First-principles data

Calculations on Au₂SrGeO₄ [#23] with DFT-PBEsol yield an onset of the high-absorption region (α ≥ 10/μm) of 2.173 eV, a reflectance at 589 nm of 24.31 %, an index of refraction at 589 nm of 2.875, a 589 nm extinction coefficient of 0.420, an index of refraction at 193 nm of 2.000 and a 193 nm extinction coefficient of 1.122.
With optPBE-vdW, we obtain for rhombohedral S (-2.25% isotropic strain within the (11-20) plane) an onset of the high-absorption region (α ≥ 10/μm) of 2.751 eV, a reflectance at 589 nm of 24.33 %, an index of refraction at 589 nm of 2.946, a 589 nm extinction coefficient of 0.029, an index of refraction at 193 nm of 1.784 and a 193 nm extinction coefficient of 0.495. Measurements on unstrained S (α, orthorhombic, Fddd) find a refractive index of 2.0377 (at 589 nm, orthorhombic).
With TASK, we obtain for ZrAu₂K₂Te₄ [#21] an onset of the high-absorption region (α ≥ 10/μm) of 2.015 eV, a reflectance at 589 nm of 32.28 %, an index of refraction at 589 nm of 3.497, a 589 nm extinction coefficient of 0.656, an index of refraction at 193 nm of 2.067 and a 193 nm extinction coefficient of 1.205.
With HLE16, we obtain for delafossite AlAgO₂ [#166] an onset of the high-absorption region (α ≥ 10/μm) of 3.743 eV, a reflectance at 589 nm of 12.46 %, an index of refraction at 589 nm of 2.091, a 589 nm extinction coefficient of 0.000, an index of refraction at 193 nm of 1.235 and a 193 nm extinction coefficient of 1.028.